Simulation summary

Q: What does r²SCAN+rVV10 give for NaTbS2 (R-3m, #166)?
A: The ρ_calc is 4.56 g/cm3 and the decomposition energy ΔEd (compound minus competing phases) is -135 meV/atom.

Task: estimate the DFT-PBE result for cesium uranate (I4/mmm, #139).
Answer: ρ_calc 6.26 g/cm3, decomposition energy ΔEd (compound minus competing phases) -97 meV/atom and E_coh 5.51 eV per atom
In experiments on it, the density is 6.57 g/cm³ (ceramic, 298 K, theoretical density from X-ray lattice parameters, hot-pressed sample, powder XRD).

Task: estimate the DFT (r2SCAN) result for YCuGa (P6_3/mmc, #194).
Answer: ρ_calc 6.43 g/cm3, E_coh 4.18 eV per atom and N(EF) 0.52 per eV per atom

Q: What does DFT (r2SCAN) give for Na3Co2AlO6 (C2/m)?
A: The ρ_calc is 4.61 g/cm3, the decomposition energy ΔEd (compound minus competing phases) is 9 meV/atom and the E_coh is 4.76 eV per atom.

Q: What does DFT-PBE give for potassium cuprate(III) (Cmcm, #63)?
A: The ρ_calc is 3.05 g/cm3 and the E_coh is 3.68 eV per atom.

Task: estimate the DFT-PBE result for Na3NbSe4 (Pmn2_1, #31).
Answer: ρ_calc 2.99 g/cm3, decomposition energy ΔEd (compound minus competing phases) 8 meV/atom and E_coh 3.56 eV per atom

Task: estimate the r²SCAN+rVV10 result for La2CCl2 (P-3m1, #164).
Answer: ρ_calc 4.61 g/cm3, decomposition energy ΔEd (compound minus competing phases) 158 meV/atom and E_coh 5.44 eV per atom

Q: What does DFT (r2SCAN) give for MnPd2 (Pnma)?
A: The ρ_calc is 9.95 g/cm3, the decomposition energy ΔEd (compound minus competing phases) is 43 meV/atom, the E_coh is 4.22 eV per atom and the N(EF) is 0.28 per eV per atom.

Q: What does DFT (r2SCAN) give for yttrium metaborate (P1, #1)?
A: The ρ_calc is 4.31 g/cm3 and the E_coh is 6.86 eV per atom.

Q: What does DFT (r2SCAN) give for SrMo2Ge2 (I4/mmm, #139)?
A: The ρ_calc is 7.14 g/cm3, the decomposition energy ΔEd (compound minus competing phases) is 153 meV/atom, the E_coh is 4.40 eV per atom and the N(EF) is 0.73 per eV per atom.

Task: estimate the r²SCAN+rVV10 result for NaTlCl2 (R-3m, #166).
Answer: ρ_calc 4.69 g/cm3, decomposition energy ΔEd (compound minus competing phases) 34 meV/atom and E_coh 3.17 eV per atom

Q: What does r²SCAN+rVV10 give for Nd(OH)3·2H2O (Pnma, #62)?
A: The ρ_calc is 3.32 g/cm3 and the decomposition energy ΔEd (compound minus competing phases) is 55 meV/atom.

Task: estimate the r²SCAN+rVV10 result for Rb2InBr5 (Cmcm, #63).
Answer: ρ_calc 3.85 g/cm3, decomposition energy ΔEd (compound minus competing phases) 30 meV/atom and E_coh 2.98 eV per atom

Task: estimate the DFT-PBE result for Cu2AlBS4 (I-4).
Answer: ρ_calc 3.70 g/cm3, decomposition energy ΔEd (compound minus competing phases) 9 meV/atom and E_coh 4.19 eV per atom

Q: What does r²SCAN+U give for Rb2LiVF6 (Fm-3m, #225)?
A: The ρ_calc is 4.13 g/cm3 and the decomposition energy ΔEd (compound minus competing phases) is -13 meV/atom.

Q: What does r²SCAN+rVV10 give for La2CH2 (Pnma, #62)?
A: The ρ_calc is 5.68 g/cm3, the E_coh is 4.47 eV per atom and the N(EF) is 0.055 per eV per atom.